r2SCAN gives La3Rh8Y (R3m, No. 160) an EFG tensor eigenvalue Vzz for Y of -0.20 ×10²¹ V/m² and a η of the EFG at Y of 0.00. r2SCAN predicts that C2Ga2Nb3V (P3m1, No. 156) has an EFG tensor eigenvalue Vzz for V of 0.28 ×10²¹ V/m², a η of the EFG at V of 0.19, a magnitude of CQ(V) of 0.358 MHz and a highest zero-field quadrupole resonance frequency of the V nuclei of 0.076 MHz. r2SCAN gives AuSSn2 (R-3m, No. 166) an EFG tensor eigenvalue Vzz for Sn of 1.66 ×10²¹ V/m², a η of the EFG at Sn of 0.00, an EFG tensor eigenvalue Vzz for S of 0.55 ×10²¹ V/m², a η of the EFG at S of 0.00, a magnitude of CQ(S) of 0.929 MHz and a highest zero-field quadrupole resonance frequency of the S nuclei of 0.465 MHz. r2SCAN+rVV10 gives C12H14CuN4O5 (C2, No. 5) an EFG tensor eigenvalue Vzz for Cu of -11.7 ×10²¹ V/m², a η of the EFG at Cu of 0.32, a magnitude of CQ(Cu) of 62.2 MHz and a highest zero-field quadrupole resonance frequency of the Cu nuclei of 31.6 MHz. r2SCAN+rVV10 gives Cl2CuN4S4 (Pnma, No. 62) an EFG tensor eigenvalue Vzz for Cu of -14.3 ×10²¹ V/m², a η of the EFG at Cu of 0.03, a magnitude of CQ(Cu) of 76.3 MHz and a highest zero-field quadrupole resonance frequency of the Cu nuclei of 38.1 MHz. r2SCAN gives CsLaMo2O8 (P-3m1, No. 164) an EFG tensor eigenvalue Vzz for Cs of -4.83 ×10²¹ V/m², a η of the EFG at Cs of 0.00, a magnitude of CQ(Cs) of 0.400 MHz, a highest zero-field quadrupole resonance frequency of the Cs nuclei of 0.086 MHz, an EFG tensor eigenvalue Vzz for La of -10.1 ×10²¹ V/m² and a η of the EFG at La of 0.00. r2SCAN gives LaLi6Pd2 (P4/mmm, No. 123) an EFG tensor eigenvalue Vzz for La of 5.68 ×10²¹ V/m², a η of the EFG at La of 0.00, a magnitude of CQ(La) of 28.3 MHz, a highest zero-field quadrupole resonance frequency of the La nuclei of 6.06 MHz, an EFG tensor eigenvalue Vzz for Pd of -10.1 ×10²¹ V/m² and a η of the EFG at Pd of 0.00. r2SCAN gives BiIrO4 (C2/c) an EFG tensor eigenvalue Vzz for Bi of -42.8 ×10²¹ V/m², a η of the EFG at Bi of 0.43, a magnitude of CQ(Bi) of 437 MHz and a highest zero-field quadrupole resonance frequency of the Bi nuclei of 71.7 MHz. r2SCAN gives B2GaIr5Y2 (P4/mbm, No. 127) an EFG tensor eigenvalue Vzz for Y of 6.11 ×10²¹ V/m², a η of the EFG at Y of 0.83, an EFG tensor eigenvalue Vzz for Ga of 5.17 ×10²¹ V/m², a η of the EFG at Ga of 0.00, a magnitude of CQ(Ga) of 21.4 MHz and a highest zero-field quadrupole resonance frequency of the Ga nuclei of 10.7 MHz. r2SCAN predicts that Ir2O6Sc (P-31m, No. 162) has an EFG tensor eigenvalue Vzz for Sc of -0.63 ×10²¹ V/m², a η of the EFG at Sc of 0.00, a magnitude of CQ(Sc) of 3.35 MHz, a highest zero-field quadrupole resonance frequency of the Sc nuclei of 0.718 MHz, an EFG tensor eigenvalue Vzz for O of -7.30 ×10²¹ V/m² and a η of the EFG at O of 0.47. r2SCAN predicts that Eu4O19Re6 (I23, No. 197) has an EFG tensor eigenvalue Vzz for Re of -14.0 ×10²¹ V/m², a η of the EFG at Re of 0.89, a magnitude of CQ(Re) of 656 MHz and a highest zero-field quadrupole resonance frequency of the Re nuclei of 177 MHz. r2SCAN gives AuCuPd3 (C2/c, No. 15) an EFG tensor eigenvalue Vzz for Cu of -0.29 ×10²¹ V/m², a η of the EFG at Cu of 0.98, a magnitude of CQ(Cu) of 1.55 MHz and a highest zero-field quadrupole resonance frequency of the Cu nuclei of 0.894 MHz.